Simulation summary

Q: What does r2SCAN give for Ti₅N₆ [C2/m]?
A: The atomic volume is 10.0 Å³ per atom.

Task: estimate the r2SCAN result for In₄Ti₉C₆ [P3̄m1] (species: O2).
Answer: energy released on O₂ uptake 9.30 eV per molecule and relative mass taken up as O₂ in the first step 5.0 %

Q: What does HSE06 give for ScGeS3 [R-3]?
A: The calculated E_g (direct) is 2.14 eV and the calculated band-gap energy (incl. SOC) is 2.02 eV.

Task: estimate the r2SCAN result for Al₂Ni₆Nb₃ [Im3̄m].
Answer: formation energy per atom -0.37 eV/atom

Q: What does PBEsol give for Al₇Ru₉ [Pm3̄m]?
A: The maximum local moment m_max is 0.96 μB, the saturation magnetization is 0.00 T, the magnitude of the spin polarisation P at the Fermi energy is 0.00 % and the energy gain of the FM state over the most stable alternative spin configuration is -39 meV per magnetic atom.

Task: estimate the r2SCAN result for PtPd₂Ni₂ [R3̄m].
Answer: magnetization M 0.00 μB per atom

Q: What does r2SCAN+D4 give for GaTa52Se27 [P1]?
A: The ρ is 11.82 g/cm^3, the E_compound − E_competing phases is 57 meV/atom and the density of states at the Fermi level is 0.59 per eV per atom.

Task: estimate the r2SCAN+rVV10 result for Bi₆Al₃Hf₁₅Cs₂ [P3̄m1].
Answer: ρ 10.60 g/cm^3, E_compound − E_competing phases 46 meV/atom, cohesive energy E_c 5.24 eV/atom and density of states at the Fermi level 0.68 per eV per atom